DFT results

HSE06 (relaxed in HSE06) predicts that H_i in a-In-Ga-Zn-O (In:Ga:Zn = 4:2:3) (average over samples) (remark: a learned potential made the glass; not checked against measurements; the RPA puts such levels lower in energy) has a transition level below conduction band (+1/-1, between each charge's most stable site, counting only the hydride at -1) of -0.92 eV.
HSE06 (relaxed in HSE06) predicts that interstitial H in amorphous Ga-Zn oxide (Ga:Zn = 2:1) (168-atom sample no. 2) (remark: a learned potential made the glass; not checked against measurements; the RPA puts such levels lower in energy) has a transition level below conduction band (+1/-1, between each charge's most stable site, counting only the hydride at -1) of -0.35 eV and a transition level below conduction band (+1/-1, between each charge's most stable site) of 0.07 eV.
DD-PBE0 predicts that interstitial O in amorphous In-Ga-Zn oxide (In:Ga:Zn = 2:1:3) (at a site where it rests at charge 0 as a peroxide ion, with O bonded to Zn at 1.90 Å, Zn at 2.05 Å, and O bonded to Zn at 2.08 Å, Zn at 2.12 Å, In at 2.14 Å) (remark: a learned potential made the glass; not checked against measurements, and a related check on crystals missed; a single hole may be bound too weakly; one site in one model) has a transition level below conduction band (0/-1) of 1.17 eV, a transition level below conduction band (-1/-2) of 1.48 eV, a transition level above valence band (0/-1) of 1.89 eV and a transition level above valence band (-1/-2) of 1.58 eV.
HSE06 (relaxed in HSE06) predicts that Cl on O's site in amorphous In-Ga oxide (In:Ga = 1:1) (at an O site originally bonded to Ga at 1.83 Å, In at 2.11 Å, In at 2.16 Å) (remark: a learned potential made the glass; not checked against measurements; one site in one model) has a transition level below conduction band (+1/-1) of -0.88 eV.